DFT results

Within r2SCAN+D3(BJ), an isolated sheet of NbSiSe (P4/nmm, tetragonal) (1L) is found to have a theoretical energy band gap of 0.00 eV.
Within MGGAC, MoWCl6Br2 (Imm2, orthorhombic) is found to have a theoretical energy band gap of 0.39 eV.
RuIr4Co3 (P4/mmm, tetragonal) was studied in r2SCAN+rVV10, where its theoretical energy band gap equals 0.00 eV.
A film with its surfaces parallel to the (001) planes of Zr3As2 (about 10 Å thick, with titanium in place of the outermost zirconium) was studied in DFT-HSE06, where its theoretical energy band gap equals 0.00 eV.
The (11-20) surface of Co2PtNiCu4 (P3m1) (6.4 Å film) was studied in HISS, where its theoretical energy band gap equals 0.00 eV.
Within SG4, Pb2SnS2Te (P-3m1, trigonal) is found to have a theoretical energy band gap of 0.00 eV.
A (100)-oriented surface of BaRuP (P4/nmm, tetragonal) (6.0 Å thick film) was studied in vdW-DF2, where its theoretical energy band gap equals 0.00 eV.
Within DFT-HSE06, a (11-20)-oriented surface of Ti4InBiN2 (P-6m2, hexagonal) (4.8 Å thick film) is found to have a theoretical energy band gap of 0.00 eV.
Experiment gives V2O5 (Pmmn) a band gap of 2.1 eV. α-V2O5 (Pmmn, orthorhombic) was studied in DFT-HSE06 (remark: doubtful: it relaxed to a cell whose proportions differ from the given one's by over 8%), where its theoretical energy band gap equals 3.73 eV.
TiW2Al9 (Fmmm, orthorhombic) was studied in DFT (LDA), where its theoretical energy band gap equals 0.00 eV.
Within DFT-HSE06, a (11-20)-oriented surface of BeZnTe2 (P3m1, trigonal) (4.1 Å thick film) is found to have a theoretical energy band gap of 3.72 eV.
Within DFT-HSE06, a (11-20)-oriented surface of YTlSeTe (P-6m2, hexagonal) (10.5 Å thick film) is found to have a theoretical energy band gap of 2.03 eV.